r2SCAN+rVV10 gives a (011)-oriented Ba3Ca2O12SrW2 surface in #1 a surface energy of 1.37 J/m2. DFT-r2SCAN predicts that a (001)-oriented AuCuHgS4Si surface in #82 has a surface energy of 0.15 J/m2. DFT-r2SCAN predicts that a (110)-oriented Ge3Os2 surface in #60 (remark: may be polar) has a surface energy of 1.72 J/m2. DFT-r2SCAN gives a (111)-oriented orthorhombic BaCl2 surface a surface energy of 0.31 J/m2.